| compound | symmetry | case | theory | remark | result |
|---|---|---|---|---|---|
| amorphous SiO2 with 4.1 OH/nm² | - | MoO2Cl2 adsorbed on a full inhibitor layer of HCOOH (bound by HCOOH + OH* → CHO2* + H2O; 4.1 per nm²), lateral cell area 1.45 nm², under 10 Pa of gas | transition-state theory on rev-vdW-DF2//r2SCAN+rVV10 | not checked against measurements; one patch of a glass that a learned potential made; the slab has a lower form; with estimated vibrations | log10 of the equilibrium fractional coverage by the intact molecule at 400 °C, ignoring reactions -7.8 |
| isolated HfO2(110) slab of 3 cation layers cleaved from the bulk polar orthorhombic Pmn21 phase | - | indices based on a 3.4 × 5.1 × 3.8 Å unit cell, bare surfaces | HSE06 on r2SCAN+rVV10 geometries | this method missed its lab check; the k-mesh can miss a band edge | bulk-referenced ionization potential (average of the two surfaces) 7.85 eV |
| Si | Fd-3m | interstitial Ru at the Lomer edge dislocation, Burgers vector 1/2⟨110⟩, line along ⟨110⟩, glide plane (001), core structure: 5/7 ring, one defect per 15.4 Å of line | DFT-r2SCAN | the crystal between the cell's cores is strongly sheared | nearest-neighbor distance of Ru in bulk, q = 0 2.44 Å; Löwdin partial charge of Ru in the bulk for the 0 charge state 0.22 e; m_Hirshfeld(Ru) in the bulk, q = 0 0.96 μ_B; relaxation volume Ω_rel in the bulk for charge state 0 2.2 Å^3 |
| 8-formula-unit CaTiO3 perovskite supercell with 1 Si substituted for Ti | - | P-1 structure at its equilibrium lattice parameters | HSE06 on r2SCAN+rVV10 geometries | not checked against measurements | theoretical E_gap 3.90 eV |
| an extra Ga atom in hydrogenated amorphous carbon (a-C:H) with 36% H | - | charge 0, mean over cells | HSE06 on r2SCAN geometries | not checked against measurements; the glass is a bond-switching model; charge or spin leaves the guest in some cells; a lower path may be missing | overall barrier to travel 10 Å from the most stable position 2.62 eV |
| 3C-SiC | No. 216 | cobalt replacing silicon, +1 charge state, 1 × 10²⁰ defects per cm³, excluding phonon scattering by free carriers | PBEsol (partly with r2SCAN force constants) + T-matrix and Boltzmann transport | the same calculation in r2SCAN missed its lab check on dopants that give free carriers; the defect's scattering is probably a little low; may not be converged in the phonon mesh; from a small supercell, whose images affect the defect strongly | decrease in the lattice contribution to the thermal conductivity at 300 K 48 %; additional thermal resistivity at 300 K 1.9 m K/kW |
| 2×1-reconstructed clean Si(001) | - | neutral P atom on Si's site, 2.36 nm² surface cell | RPBE//r2SCAN+rVV10 | r2SCAN+rVV10 missed its lab check | sixth-layer segregation energy, referenced to the ninth layer, negative if favourable -0.12 eV |
| amorphous InGaZnO4 with a low mass density of 5.53 g cm⁻³ | - | O atom (bonded to 2 In and 1 Zn; 3.95 Å from the defect) at an O vacancy holding one H (charge +1; as H on metal; the missing O was bonded to 2 In and 1 Zn; nearest metals In at 2.1 Å, In at 2.1 Å, Zn at 2.7 Å, Zn at 3.6 Å and Zn at 3.6 Å) | LAK on r2SCAN geometries | such values missed their lab check; a learned potential made the glass | oxygen-17 quadrupolar coupling C_Q 4.69 MHz |
| cubic RuAl | No. 221 | step edge parallel to [1-10] between (110) terraces, for the 7-coordinate Al atom (3.09 Å bond cutoff), (2 2 -1) vicinal model, 6.0 Å terrace width, non-reconstructed one-layer step, energetically preferred edge termination in PBEsol halfway between the chemical potential limits, 7-coordinate Al as its lowest-coordinated atom, aluminum surplus of 0.5 atoms per edge repeat referenced to crystal and terraces | DFT-PBEsol | - | displacement u⊥ from the bulk lattice site (normal to the vicinal plane, positive outwards) -0.15 Å; mean bond strain with respect to the bulk crystal -2.6 % |
| the gas-phase reaction In(iBu)Cl2 → InHCl2 + Me2C=CH2 | - | - | r2SCAN-D4//PBE0-D3(BJ) | not checked against measurements | molar enthalpy of reaction, Δ_rH_m, at 298 K 102.8 kJ/mol |
| amorphous Ta2O5 with 4.7 OH/nm² | - | reaction O-[C4H12NSi]* + MoO2Cl2 → O-MoOCl2(O[C4H12NSi])* at a full inhibitor layer of bis(dimethylamino)dimethylsilane (bound by SiMe2(NMe2)2 + H* → SiC4H12N* + C2H7N; 3.1 per nm²), lateral cell area 1.27 nm², under 10 Pa of gas | transition-state theory on rev-vdW-DF2//r2SCAN+rVV10 | not checked against measurements; one patch of a glass that a learned potential made; the product can fall back, so it assumes a further step that takes 1 s; the slab has a lower form; with estimated vibrations | log10 of the site-normalised net rate (s⁻¹) at 250 °C, parallel reactions not considered -16.2; log10 of the site-normalised net rate (s⁻¹) at 400 °C, parallel reactions not considered -15.0; log10 of the site-normalised net rate (s⁻¹) at 550 °C, parallel reactions not considered -14.8 |
| adsorbed SiH on the (111) surface of iridium | - | surface cell area 1.03 nm² | RPBE//rev-vdW-DF2 | - | E_form per adsorbate (mean, 12.6 nm⁻², reference states SiH4(g), H2(g)) -0.88 eV; E_form per adsorbate (mean, 15.5 nm⁻², reference states SiH4(g), H2(g)) -0.37 eV |